Calculated properties

## Al5InN6 [Cm, No. 8], Ga on the Al site (site 4 of 5), 1 in 10
HSE06@PBE results
computed widest gap near the Fermi level: 3.654 eV
computed gap between filled and empty levels: 3.654 eV

## ZrGeO4 [Cmmm, No. 65], neutral Ge vacancy defect, 24-atom cell
GGA-PBE results
computed widest gap near the Fermi level: 2.201 eV
computed gap between filled and empty levels: 0.346 eV